Q: What does r2SCAN+rVV10 give for orthorhombic platinum(II) iodide (PtI$_{2}$) (No. 62)?
A: The electron band mass is 0.84 mₑ.

Q: What does r2SCAN give for rhombohedral sodium antimony disulfide (NaSbS$_{2}$) (No. 166)?
A: The electron band mass is 0.29 mₑ.

Q: What does r2SCAN give for PbMgO3 (R-3)?
A: The electron band mass is 0.27 mₑ.

Task: estimate the r2SCAN result for trigonal MgMn$_{2}$Bi$_{2}$ (No. 164).
Answer: electron band mass 0.41 mₑ

Q: What does r2SCAN give for ZnGa2GeN4 (I-42m)?
A: The electron band mass is 0.19 mₑ.

Task: estimate the r2SCAN+D4 result for trigonal Ge$_{3}$Te$_{2}$Se (No. 156).
Answer: electron band mass 0.20 mₑ

Q: What does r2SCAN+rVV10 give for α-magnesium bismuthide?
A: The electron band mass is 0.18 mₑ.

Q: What does r2SCAN give for half-Heusler lithium zinc antimonide?
A: The electron band mass is 0.14 mₑ.

Task: estimate the r2SCAN result for monoclinic KNaZnO$_{2}$ (No. 12).
Answer: electron band mass 0.37 mₑ

Task: estimate the r2SCAN result for hexagonal ScGaO$_{3}$ (No. 185).
Answer: electron band mass 0.46 mₑ

Q: What does r2SCAN+rVV10 give for tetragonal KMnBi (No. 129)?
A: The electron band mass is 0.17 mₑ.

Q: What does r2SCAN give for trigonal SrMnZnAs$_{2}$ (No. 156)?
A: The electron band mass is 0.72 mₑ.